DFT results

H2* → 2 H* on the (110) facet of IrAl, Al/Ir-terminated and precovered with 11.7 H per nm², cell cross-section 1.02 nm^2 by harmonic transition-state theory on rev-vdW-DF2 (remark: this method missed its lab check on clean surfaces' barriers) => lg(k_fwd/s⁻¹) at 200 °C -0.4, lg(k_fwd/s⁻¹) at 300 °C 1.3, lg(k_fwd/s⁻¹) at 400 °C 2.5, log10 of the site-normalized backward rate constant in s⁻¹ at unit coverages, 300 °C -3.0, log10 of the reactive uptake coefficient at 300 °C, excluding site blocking by the layer -10.3
adsorbed CH3CH2CH3 → adsorbed CH3CHCH3 + adsorbed H on θ-CuAl2(101) with Al/Cu termination by harmonic transition-state theory on RPBE//rev-vdW-DF2 (remark: the reactant is unbound in this method, so this means little) => lg(k_fwd/s⁻¹) at 200 °C -5.0, lg(k_fwd/s⁻¹) at 300 °C -2.1, lg(k_fwd/s⁻¹) at 400 °C 0.0
Ir(acac)(ads) + O(ads) → Ir(ads) + CH3C(O)2CHC(CH3)O(ads) on Ir(100), acac: acetylacetonate by harmonic transition-state theory on optB88-vdW//rev-vdW-DF2 (remark: the same calculation in rev-vdW-DF2 missed its lab check on barriers) => log10 of the forward rate constant in s⁻¹ at 200 °C, per site at unit coverages -3.0, log10 of the forward rate constant in s⁻¹ at 300 °C, per site at unit coverages -0.1, log10 of the forward rate constant in s⁻¹ at 400 °C, per site at unit coverages 1.9, log10 of the site-normalized backward rate constant in s⁻¹ at unit coverages, 300 °C 5.1
elementary step SiClN(CH3)2* → SiN(CH3)2* + Cl* at the Co/Si-terminated (110) surface of CoSi2 by harmonic transition-state theory on r2SCAN+rVV10//rev-vdW-DF2 (remark: the same calculation in rev-vdW-DF2 missed its lab check on barriers) => lg(k_fwd/s⁻¹) at 200 °C 8.8, lg(k_fwd/s⁻¹) at 300 °C 9.7, lg(k_fwd/s⁻¹) at 400 °C 10.4, log10 of the site-normalized backward rate constant in s⁻¹ at unit coverages, 300 °C 3.9